Computed values

an O vacancy in amorphous In-Ga-Zn oxide (In:Ga:Zn = 2:3:1), 174-atom sample no. 2, Fermi level at the conduction band minimum, against ½O2 by HISS (remark: a learned potential made the glass; not checked against measurements) → formation energy at the most stable site in charge state +2 2.65 eV, formation energy at the most stable site in charge state 0 2.50 eV
H_i defect in amorphous In-Ga-Zn oxide, cation ratio In:Ga:Zn = 4:1:1, 174-atom supercell, sample 5, EF at the CBM, referenced to ½H2 by DFT-r2SCAN (remark: a learned potential made the glass; not checked against measurements; the trap may ionise in a larger cell; includes a lasting rearrangement of the glass) → minimum formation energy across sites in the -1 charge state (O–H configuration with two electrons trapped nearby) 0.49 eV
low-density amorphous InGaZnO4 (mass density 4.75 g/cm³) containing an H_i defect, 168-atom supercell, sample 6, EF at the CBM, referenced to ½H2 by DFT-r2SCAN (remark: a learned potential made the glass; not checked against measurements; includes a lasting rearrangement of the glass) → minimum formation energy across sites in the -1 charge state (O–H configuration with two electrons trapped nearby) -0.42 eV
H_i defect in amorphous In-Ga-Zn oxide, cation ratio In:Ga:Zn = 2:1:1, 171-atom supercell, sample 2, EF at the CBM, referenced to ½H2 by DFT-HSE06 (remark: a learned potential made the glass; not checked against measurements) → formation energy at the most stable site in charge state +1 -1.09 eV, ΔEf(q = -1) at the lowest-energy site, with q = -1 limited to the hydride 0.74 eV, minimum formation energy across sites in the -1 charge state (O–H configuration with two electrons trapped nearby) -0.23 eV
an O vacancy in amorphous In-Ga-Zn oxide (In:Ga:Zn = 5:1:3), 168-atom sample no. 2, Fermi level at the conduction band minimum, against ½O2 by HISS (remark: a learned potential made the glass; not checked against measurements) → formation energy at the most stable site in charge state +2 2.77 eV, formation energy at the most stable site in charge state 0 2.64 eV
oxygen vacancy in amorphous indium–gallium oxide (In:Ga atomic ratio 1:2), 180-atom supercell, sample 2, EF at the CBM, referenced to ½O2 by HISS (remark: a learned potential made the glass; not checked against measurements; corrected for the glass's own relaxation) → formation energy at the most stable site in charge state +2 3.46 eV
interstitial H in amorphous In-Ga-Zn oxide (In:Ga:Zn = 1:3:6), 154-atom sample no. 4, Fermi level at the conduction band minimum, against ½H2 by DD-PBE0 (remark: a learned potential made the glass; not checked against measurements; includes a lasting rearrangement of the glass) → minimum formation energy across sites in the -1 charge state (O–H configuration with two electrons trapped nearby) -1.51 eV
oxygen vacancy in 1:1:4 amorphous In-Ga-Zn oxide (In:Ga:Zn cation ratio), 156-atom supercell, sample 4, EF at the CBM, referenced to ½O2 by DFT-HSE06 (remark: a learned potential made the glass; not checked against measurements; corrected for the glass's own relaxation) → formation energy at the most stable site in charge state +2 2.33 eV, formation energy at the most stable site in charge state 0 2.41 eV